DFT results

When ZrTi2V6 [C2/m, #12] (under an applied pressure of 5 GPa) is calculated with PBEsol, the D(E) averaged from about 0.2 eV below to about 0.2 eV above EF is 1.555 states/eV per atom.

When Ti5WMn4 [P4/mmm] (at 4 GPa) is calculated with r2SCAN, the D(E) averaged from about 0.2 eV below to about 0.2 eV above EF is 1.073 states/eV per atom, the Hill-averaged shear modulus GH is 53.89 GPa, the Young's modulus E in the Hill approximation is 149.0 GPa, the elastic modulus C11 is 339.3 GPa, the elastic modulus C12 is 151.6 GPa and the elastic modulus C13 is 154.2 GPa.

When Cr3GaN [Cmcm, #63] (lattice fixed to that of Ti3GaN) is calculated with PBEsol (remark: doubtful), the D(E) averaged from about 0.2 eV below to about 0.2 eV above EF is 0.800 states/eV per atom, the spin polarization near EF is -9.50 % and the maximum local spin moment is 2.075 Bohr magnetons.

When ordered AgCdIn0.5Ga0.5 [Pm, #6] ((001) biaxial strain, ε = +2.4%) is calculated with r²SCAN+D3(BJ)-ATM, the D(E) averaged from about 0.2 eV below to about 0.2 eV above EF is 0.313 states/eV per atom, the strain energy per atom is 5.878 meV per atom and the mean in-plane stress σ∥ (positive = tensile) is 1.984 GPa.

We ran PBEsol on Co4RuNi [P-6m2, #187] and found that its D(E) averaged from about 0.2 eV below to about 0.2 eV above EF is 0.995 states/eV per atom, its spin polarization near EF is -40.42 %, its maximum local spin moment is 1.658 Bohr magnetons, its magnetocrystalline anisotropy K per atom (K > 0 for an easy axis) is -0.029 meV per atom, its Ku is -0.421 MJ/m³ and its μ_orb of the most magnetic element is 0.067 Bohr magnetons.

When W2B [I4/mcm, #140] (shear strain of +5.4% between the [001] and [100] directions) is calculated with optB88-vdW, the D(E) averaged from about 0.2 eV below to about 0.2 eV above EF is 0.554 states/eV per atom.

We ran BEEF-vdW on V8Cr [I4/mmm, #139] (lattice fixed to that of Ti8Cr) and found that its D(E) averaged from about 0.2 eV below to about 0.2 eV above EF is 2.168 states/eV per atom.

When Cu2GeTe3 [Imm2] (+0.5% uniaxial strain along [001]) is calculated with PBEsol, the D(E) averaged from about 0.2 eV below to about 0.2 eV above EF is 0.176 states/eV per atom, the strain energy per atom is 0.059 meV per atom and the tension-positive uniaxial stress is 0.189 GPa.

We ran HISS on IrCuAl [Imma] and found that its D(E) averaged from about 0.2 eV below to about 0.2 eV above EF is 0.363 states/eV per atom.

When Tl2NbBr2I4 [I4/mmm, #139] (lattice fixed to that of Cs2NbBr2I4) is calculated with rVV10, the D(E) averaged from about 0.2 eV below to about 0.2 eV above EF is 1.069 states/eV per atom.

We ran AM05 on Y2HfCu6 [P6/mmm, #191] and found that its D(E) averaged from about 0.2 eV below to about 0.2 eV above EF is 0.694 states/eV per atom.

When ScPdSn2 [P4/nmm, #129] is calculated with PBEsol, the D(E) averaged from about 0.2 eV below to about 0.2 eV above EF is 0.555 states/eV per atom.

We ran optB86b-vdW on Au2Ag2In [C2/c, #15] and found that its D(E) averaged from about 0.2 eV below to about 0.2 eV above EF is 0.314 states/eV per atom.

We ran HISS on Pt6Ag2Zn [Fmmm, #69] and found that its D(E) averaged from about 0.2 eV below to about 0.2 eV above EF is 0.436 states/eV per atom.

We ran MVS on BaLuCuFeO5 [P4mm, #99] (remark: not the ground state) and found that its D(E) averaged from about 0.2 eV below to about 0.2 eV above EF is 0.111 states/eV per atom, its spin polarization near EF is 31.57 % and its maximum local spin moment is 4.019 Bohr magnetons.

When Sr2PtAl [R3m] is calculated with r2SCAN, the D(E) averaged from about 0.2 eV below to about 0.2 eV above EF is 0.794 states/eV per atom and the mean Fermi velocity ⟨vF⟩ is 4.312 10⁵ m/s.

When TiPtNiCd [I-4m2, #119] is calculated with r2SCAN, the D(E) averaged from about 0.2 eV below to about 0.2 eV above EF is 0.529 states/eV per atom and the mean Fermi velocity ⟨vF⟩ is 2.089 10⁵ m/s.

We ran AM05 on Al3AsSb2 [Cm, #8] (lattice fixed to that of Ga3AsSb2) and found that its D(E) averaged from about 0.2 eV below to about 0.2 eV above EF is 0.388 states/eV per atom.

When WZnAl2 [I-4m2, #119] is calculated with r2SCAN, the D(E) averaged from about 0.2 eV below to about 0.2 eV above EF is 0.125 states/eV per atom.

When SrTaSb2 [R-3m] is calculated with HSE06, the D(E) averaged from about 0.2 eV below to about 0.2 eV above EF is 0.513 states/eV per atom.

When TaTiRu2 [Pmma, #51] is calculated with r2SCAN, the D(E) averaged from about 0.2 eV below to about 0.2 eV above EF is 0.570 states/eV per atom.

When Ca2NiN2 [C2/m, #12] is calculated with PBEsol, the D(E) averaged from about 0.2 eV below to about 0.2 eV above EF is 0.402 states/eV per atom, the Hill-averaged shear modulus GH is 39.83 GPa, the Young's modulus E in the Hill approximation is 102.7 GPa, the ν_VRH is 0.289, the vL (polycrystal) is 5.963 km/s and the S-wave velocity of the polycrystalline material is 3.248 km/s.

We ran LDA on In2BSbAs2 [Imm2, #44] and found that its D(E) averaged from about 0.2 eV below to about 0.2 eV above EF is 0.139 states/eV per atom.

When Hf3AuCu2Zn3 [P-62m, #189] is calculated with r2SCAN, the D(E) averaged from about 0.2 eV below to about 0.2 eV above EF is 0.540 states/eV per atom.

We ran PBEsol+SOC on Sc2IrCo [P4/mmm, #123] and found that its D(E) averaged from about 0.2 eV below to about 0.2 eV above EF is 0.376 states/eV per atom, its maximum local spin moment is 0.415 Bohr magnetons and its maximum absolute local orbital moment is 0.012 Bohr magnetons.

We ran HSE06 on B27 TiSi and found that its D(E) averaged from about 0.2 eV below to about 0.2 eV above EF is 0.206 states/eV per atom.

We ran PBEsol on CoPtAl6 [R3m, #160] (lattice fixed to that of CoNiAl6) and found that its D(E) averaged from about 0.2 eV below to about 0.2 eV above EF is 0.561 states/eV per atom, its spin polarization near EF is -23.11 % and its maximum local spin moment is 0.858 Bohr magnetons.

We ran PBEsol on Cu2SnTe3 [Imm2] (+1.5% biaxial strain in the (010) plane, other dimensions held) and found that its D(E) averaged from about 0.2 eV below to about 0.2 eV above EF is 0.167 states/eV per atom, its strain energy per atom is 4.793 meV per atom and its mean in-plane stress σ∥ (positive = tensile) is 1.756 GPa.

We ran PBEsol on Y2Fe2In [Cmmm, #65] ((010) biaxial strain, ε = +0.8%) and found that its D(E) averaged from about 0.2 eV below to about 0.2 eV above EF is 0.943 states/eV per atom, its strain energy per atom is 1.141 meV per atom and its mean in-plane stress σ∥ (positive = tensile) is 1.169 GPa.

When ZnSe [Fm-3m, #225] is calculated with HSE06+D3(BJ), the D(E) averaged from about 0.2 eV below to about 0.2 eV above EF is 0.152 states/eV per atom and the mean Fermi velocity ⟨vF⟩ is 3.894 10⁵ m/s.

When Ta3Co [Cmmm] (at 8 GPa) is calculated with MGGAC, the D(E) averaged from about 0.2 eV below to about 0.2 eV above EF is 0.988 states/eV per atom and the mean Fermi velocity ⟨vF⟩ is 3.261 10⁵ m/s.

We ran r2SCAN on EuAg2Si2 [I4/mmm, #139] and found that its D(E) averaged from about 0.2 eV below to about 0.2 eV above EF is 0.998 states/eV per atom, its spin polarization near EF is 73.72 % and its maximum local spin moment is 6.408 Bohr magnetons.